Computed values

compound	symmetry	system	functional	remark	highest stable charge state [e]	lowest stable charge state q [e]
cubic SrTiO3	Pm-3m	Au on Ti's site	r2SCAN with HSE06 band edges	a further charge may be stable	1	-3